Computed values

When GeSiO4 in Cmmm (+1.2% uniaxial deformation along [100]) is calculated with DFT-r2SCAN, the E_strain is 1.922 meV atom⁻¹ and the uniaxial stress σ (positive in tension) is 5.935 GPa.

We ran DFT-PBEsol on Ca2ZnO2Cl2 in I4/mmm and found that its volume per atom is 16.0 Å³ per atom.

We ran MACE-MPA-0 (machine-learned potential) on Al2PSb in R3m (-0.5% biaxial strain in the (0001) plane) and found that its lowest optical phonon frequency at Γ (imaginary shown as negative) is 76.42 cm-1.

When ScTaH2 in Pmmm ((001) in-plane biaxial strain of +1.5%) is calculated with SCAN, the calculated electronic band gap is 0.00 eV.

We ran MACE-MPA-0 (machine-learned potential) on Nb4CdAlC2 in P-6m2 (remark: without LO-TO splitting) and found that its highest phonon wavenumber at q = 0 (without LO–TO splitting) is 525 cm-1.

We ran DFT-PBEsol on SiGe in Imm2 ((100) in-plane biaxial strain of -2.25%) and found that its E_strain is 12.98 meV atom⁻¹ and its avg. in-plane stress (+ = tension) is -4.335 GPa.

We ran DFT-PBE on Na2LiScF6 in Fm-3m and found that its volume per atom is 12.9 Å³ per atom.

When TiMo6Al in Pm-3 (-3% uniaxial deformation along [111]) is calculated with PET-OMat-S (machine-learned potential), the volume per atom is 15.5 Å³ per atom.

When alpha-molybdenum disilicide in I4/mmm is calculated with optB88-vdW, the density of electronic states g(E) within roughly 0.2 eV on either side of the Fermi level is 0.083 states/eV per atom.

We ran DFT-PBE on SnSi3CGe3 in Cm ((001) in-plane biaxial strain of -0.75%) and found that its calculated min. direct gap is 0.241 eV.

When Al4PAs2Sb in Amm2 is calculated with DFT-PBE, the volumetric mass density is 3.489 g/cm3, the average nearest-neighbor distance is 2.464 angstrom, the lattice parameter a is 4.102 angstrom, the lattice constant b is 8.214 angstrom, the cell parameter along the c axis is 11.60 angstrom and the mean bond length between the Al site and its 4 nearest neighbours is 2.515 angstrom.

When fluorite-type platinum dialuminide is calculated with DFT-PBE, the bulk modulus is 130 GPa.